{"compound": "Na₃BiO₃", "space_group": "I4̄3m", "method": "DFT-r2SCAN", "gap slope with pressure [meV/GPa]": -12.1, "calculated gap slope with log volume [eV]": 0.55, "calculated least direct gap slope with log volume [eV]": 0.37, "hydrostatic bulk modulus [GPa]": 45.0}
{"compound": "Ca₂IrO₄", "space_group": "Pbca", "method": "DFT-r2SCAN", "gap slope with pressure [meV/GPa]": -13.7, "calculated gap slope with log volume [eV]": 1.88, "calculated least direct gap slope with log volume [eV]": 1.58, "log moment slope with log volume": 1.47, "hydrostatic bulk modulus [GPa]": 137}
{"compound": "C₃H₉ClN₄O₇", "space_group": "P1̄", "method": "r²SCAN+rVV10", "gap slope with pressure [meV/GPa]": 19.4, "calculated gap slope with log volume [eV]": -0.33, "calculated least direct gap slope with log volume [eV]": -0.27, "hydrostatic bulk modulus [GPa]": 17.0}
{"compound": "BaSrAg₂Te₂F₂", "space_group": "P4mm", "method": "DFT-r2SCAN", "gap slope with pressure [meV/GPa]": 64.7, "calculated gap slope with log volume [eV]": -3.08, "calculated least direct gap slope with log volume [eV]": -3.08, "hydrostatic bulk modulus [GPa]": 47.6}
{"compound": "Mn₆(PO₄)₄·H₂O", "space_group": "Cc", "method": "r²SCAN+U", "gap slope with pressure [meV/GPa]": -4.6, "calculated gap slope with log volume [eV]": 0.48, "calculated least direct gap slope with log volume [eV]": 0.02, "log moment slope with log volume": 0.05, "hydrostatic bulk modulus [GPa]": 104}
{"compound": "C₁₀H₁₆Cl₄Se", "space_group": "C2/c", "method": "r²SCAN+rVV10", "gap slope with pressure [meV/GPa]": -50.1, "calculated gap slope with log volume [eV]": 0.64, "calculated least direct gap slope with log volume [eV]": 0.39, "hydrostatic bulk modulus [GPa]": 12.8}
{"compound": "C₁₆H₂₆Cl₂N₂O₁₆", "space_group": "P1̄", "method": "r²SCAN+rVV10", "gap slope with pressure [meV/GPa]": -82.9, "calculated gap slope with log volume [eV]": 1.62, "calculated least direct gap slope with log volume [eV]": 1.47, "hydrostatic bulk modulus [GPa]": 19.6}
{"compound": "anti-Ruddlesden–Popper Ba₄As₂O", "space_group": "I4/mmm", "method": "r²SCAN+rVV10", "gap slope with pressure [meV/GPa]": -36.2, "calculated gap slope with log volume [eV]": 1.60, "calculated least direct gap slope with log volume [eV]": 1.60, "hydrostatic bulk modulus [GPa]": 44.2}
{"compound": "Ba4Mn3HfO12", "space_group": "R-3m", "method": "r²SCAN+U", "gap slope with pressure [meV/GPa]": 37.0, "calculated gap slope with log volume [eV]": -5.00, "calculated least direct gap slope with log volume [eV]": -3.98, "log moment slope with log volume": 0.40, "hydrostatic bulk modulus [GPa]": 135}
{"compound": "CsKNa₂Li₁₂Si₄O₁₆", "space_group": "I4/m", "method": "DFT-r2SCAN", "gap slope with pressure [meV/GPa]": 85.0, "calculated gap slope with log volume [eV]": -6.13, "calculated least direct gap slope with log volume [eV]": -6.18, "hydrostatic bulk modulus [GPa]": 72.1}
{"compound": "orthorhombic La₂CoO₄", "space_group": "Cmce", "method": "r²SCAN+U", "gap slope with pressure [meV/GPa]": -74.5, "calculated gap slope with log volume [eV]": 9.94, "calculated least direct gap slope with log volume [eV]": 8.50, "log moment slope with log volume": 0.17, "hydrostatic bulk modulus [GPa]": 133}
{"compound": "Ba₃MoO₆", "space_group": "R3̄", "method": "DFT-r2SCAN", "gap slope with pressure [meV/GPa]": 15.6, "calculated gap slope with log volume [eV]": -1.35, "calculated least direct gap slope with log volume [eV]": -1.53, "hydrostatic bulk modulus [GPa]": 86.7}
{"compound": "BaB4O6F2", "space_group": "Cc", "method": "DFT-r2SCAN", "gap slope with pressure [meV/GPa]": 23.6, "calculated gap slope with log volume [eV]": -0.59, "calculated least direct gap slope with log volume [eV]": -0.83, "hydrostatic bulk modulus [GPa]": 24.8}
{"compound": "C11H11CdN3O8", "space_group": "P-1", "method": "r²SCAN+rVV10", "gap slope with pressure [meV/GPa]": -164, "calculated gap slope with log volume [eV]": 2.60, "calculated least direct gap slope with log volume [eV]": 2.56, "hydrostatic bulk modulus [GPa]": 15.9}
{"compound": "α-silver antimony sulfide", "space_group": "C2/c", "method": "DFT-r2SCAN", "gap slope with pressure [meV/GPa]": -86.7, "calculated gap slope with log volume [eV]": 2.01, "calculated least direct gap slope with log volume [eV]": 2.05, "hydrostatic bulk modulus [GPa]": 23.1}
{"compound": "KC₆OF₅·2H₂O", "space_group": "C2/c", "method": "r²SCAN+rVV10", "gap slope with pressure [meV/GPa]": -1.9, "calculated gap slope with log volume [eV]": 0.04, "calculated least direct gap slope with log volume [eV]": 0.04, "hydrostatic bulk modulus [GPa]": 22.7}
{"compound": "ST12 germanium", "method": "DFT-r2SCAN", "gap slope with pressure [meV/GPa]": 60.7, "calculated gap slope with log volume [eV]": -3.73, "calculated least direct gap slope with log volume [eV]": -3.72, "hydrostatic bulk modulus [GPa]": 61.4, "experiment": "bulk modulus 76 GPa (Ge-III, st12, pressure derivative fixed at 5, compression); Ge (Fd-3m): pressure slope of the gap 50 meV/GPa"}
{"compound": "alpha-manganese sulfide", "method": "DFT-r2SCAN", "gap slope with pressure [meV/GPa]": -42.8, "calculated gap slope with log volume [eV]": 3.59, "calculated least direct gap slope with log volume [eV]": 3.52, "log moment slope with log volume": 0.22, "hydrostatic bulk modulus [GPa]": 83.8, "experiment": "bulk modulus 72 GPa"}
{"compound": "CsGa₃(SeO₃)₂F₆", "space_group": "P6₃mc", "method": "DFT-r2SCAN", "gap slope with pressure [meV/GPa]": -13.9, "calculated gap slope with log volume [eV]": 0.44, "calculated least direct gap slope with log volume [eV]": -1.15, "hydrostatic bulk modulus [GPa]": 31.8}
{"compound": "ZrV₂F₈", "space_group": "C2/m", "method": "r²SCAN+U", "gap slope with pressure [meV/GPa]": -7.8, "calculated gap slope with log volume [eV]": 0.48, "log moment slope with log volume": 0.08, "hydrostatic bulk modulus [GPa]": 61.3}
{"compound": "BaCaYSbO₆", "space_group": "F4̄3m", "method": "DFT-r2SCAN", "gap slope with pressure [meV/GPa]": 62.1, "calculated gap slope with log volume [eV]": -9.14, "calculated least direct gap slope with log volume [eV]": -9.14, "hydrostatic bulk modulus [GPa]": 147}
{"compound": "GaRuF6", "space_group": "R-3", "method": "DFT-r2SCAN", "gap slope with pressure [meV/GPa]": -9.4, "calculated gap slope with log volume [eV]": 0.42, "calculated least direct gap slope with log volume [eV]": 0.39, "log moment slope with log volume": 0.13, "hydrostatic bulk modulus [GPa]": 44.4}
{"compound": "HoBi₂O₄Br", "space_group": "P4/mmm", "method": "DFT-r2SCAN", "remark": "4f levels left out", "gap slope with pressure [meV/GPa]": -36.5, "calculated gap slope with log volume [eV]": 2.47, "calculated least direct gap slope with log volume [eV]": 1.69, "hydrostatic bulk modulus [GPa]": 67.6}
{"compound": "BaZn(BO₃)F", "space_group": "P6̄", "method": "DFT-r2SCAN", "gap slope with pressure [meV/GPa]": 38.1, "calculated gap slope with log volume [eV]": -3.48, "calculated least direct gap slope with log volume [eV]": -3.09, "hydrostatic bulk modulus [GPa]": 91.3}
{"compound": "Na₂Zn(PO₄)(OH)", "space_group": "P2₁/c", "method": "DFT-r2SCAN", "gap slope with pressure [meV/GPa]": 49.9, "calculated gap slope with log volume [eV]": -2.81, "calculated least direct gap slope with log volume [eV]": -3.29, "hydrostatic bulk modulus [GPa]": 56.3}
{"compound": "O1-cobalt dioxide", "space_group": "P3̄m1", "method": "r²SCAN+U+rVV10", "gap slope with pressure [meV/GPa]": -34.4, "calculated gap slope with log volume [eV]": 1.49, "calculated least direct gap slope with log volume [eV]": 1.70, "log moment slope with log volume": 0.27, "hydrostatic bulk modulus [GPa]": 43.2}
{"compound": "erbium hydroxide (Er(OH)₃)", "space_group": "P6₃/m", "method": "DFT-r2SCAN", "remark": "4f levels left out", "gap slope with pressure [meV/GPa]": 27.1, "calculated gap slope with log volume [eV]": -2.33, "calculated least direct gap slope with log volume [eV]": -2.33, "hydrostatic bulk modulus [GPa]": 86.0}
{"compound": "sodium monophosphide (NaP)", "space_group": "P2₁2₁2₁", "method": "DFT-r2SCAN", "gap slope with pressure [meV/GPa]": 35.9, "calculated gap slope with log volume [eV]": -1.07, "calculated least direct gap slope with log volume [eV]": -1.02, "hydrostatic bulk modulus [GPa]": 29.9}
{"compound": "In2SnS4", "space_group": "Cmcm", "method": "DFT-r2SCAN", "gap slope with pressure [meV/GPa]": -40.7, "calculated gap slope with log volume [eV]": 2.64, "calculated least direct gap slope with log volume [eV]": -0.64, "hydrostatic bulk modulus [GPa]": 65.0}
{"compound": "(H3O)Nd(SO4)2", "space_group": "P21/c", "method": "r²SCAN+rVV10", "remark": "4f levels left out", "gap slope with pressure [meV/GPa]": 36.8, "calculated gap slope with log volume [eV]": -1.85, "calculated least direct gap slope with log volume [eV]": -2.03, "hydrostatic bulk modulus [GPa]": 50.2}
{"compound": "NiScON", "space_group": "P4/mmm", "method": "DFT-r2SCAN", "gap slope with pressure [meV/GPa]": 0.6, "calculated gap slope with log volume [eV]": -0.12, "calculated least direct gap slope with log volume [eV]": -0.12, "log moment slope with log volume": 0.17, "hydrostatic bulk modulus [GPa]": 210}
{"compound": "Ba₂ZrO₄", "space_group": "Pbam", "method": "DFT-r2SCAN", "gap slope with pressure [meV/GPa]": 0.7, "calculated gap slope with log volume [eV]": -0.07, "calculated least direct gap slope with log volume [eV]": -1.06, "hydrostatic bulk modulus [GPa]": 105}